[r2SCAN] Th₄CoPd₁₄In(112̄) [C2/m]: surface energy = 1.44 J/m²
[optB86b-vdW] germanium monoselenide [Pmn2₁]: energy of formation = -0.23 eV per atom [expt.: GeSe (Pnma): formation enthalpy = -50.3 kJ/mol (298.15 K)]
[r2SCAN] Sr₃LaWN₅ [P2₁/m]: volume = 19.1 Å³ per atom
[r2SCAN] post-perovskite magnesium metagermanate [Cmcm]: density = 5.29 g/cm³, energy above competing phases = 140 meV/atom, cohesive energy = 5.03 eV/atom [expt.: MgGeO3 (ilmenite, R-3): density = 4.97 g/cm³]